{"compound": "ordered Ba0.5Sr0.5CaSn", "space_group": "No. 31", "method": "WC", "remark": "doubtful: it includes the strain energy of another functional's geometry", "energy relative to the composition-weighted average of BaCaSn and SrCaSn in their Pnma forms [meV/atom]": 2.592}